Simulation summary

In4ClI3 in P3m1, trigonal
functional: MACE-MPA-0+D3(BJ) (machine-learned potential)
elastic constant C44: 6.82 GPa
Poisson's ratio (Hill average): 0.176

Tl2Te5 in I4/m, tetragonal
functional: GGA-PBEsol
elastic constant C44: 2.95 GPa
Poisson's ratio (Hill average): 0.310

Pb3Sn2S2Se3 in R-3m, rhombohedral
functional: PET-MAD-S 1.6 (machine-learned potential)
elastic constant C44: 38.51 GPa
Poisson's ratio (Hill average): 0.291
longitudinal speed of sound in a polycrystal: 3.461 km/s
transverse speed of sound in a polycrystal: 1.879 km/s
elastic Debye temperature: 206.5 K

Fe2Co4PbSi in R-3m, rhombohedral
functional: MACE-MPA-0 (machine-learned potential)
elastic constant C44: 58.63 GPa
Poisson's ratio (Hill average): 0.334
longitudinal speed of sound in a polycrystal: 5.215 km/s
transverse speed of sound in a polycrystal: 2.601 km/s
elastic Debye temperature: 372.3 K

Ga3AlP3Sb in P3m1, trigonal
functional: DFT-LDA
remark: doubtful
elastic constant C44: 32.97 GPa
Poisson's ratio (Hill average): 0.395
Vickers hardness (empirical estimate): 2.527 GPa
longitudinal speed of sound in a polycrystal: 4.756 km/s
transverse speed of sound in a polycrystal: 1.982 km/s
elastic Debye temperature: 238.3 K

TiCo6Ge4Si2 in P-6m2, hexagonal
functional: PET-OMat-S (machine-learned potential)
elastic constant C44: 94.11 GPa
Poisson's ratio (Hill average): 0.254
longitudinal speed of sound in a polycrystal: 6.481 km/s
transverse speed of sound in a polycrystal: 3.721 km/s
elastic Debye temperature: 529.5 K

manganous chloride in P-3m1, trigonal
functional: rVV10
remark: not the ground state
elastic constant C44: 6.65 GPa
largest spin moment on one atom: 4.373 μB

InAl5P6 in P3m1, trigonal
functional: MACE-MPA-0+D3(BJ) (machine-learned potential)
elastic constant C44: 32.37 GPa
Poisson's ratio (Hill average): 0.311
Vickers hardness (empirical estimate): 5.913 GPa
longitudinal speed of sound in a polycrystal: 7.064 km/s
transverse speed of sound in a polycrystal: 3.700 km/s
elastic Debye temperature: 446.1 K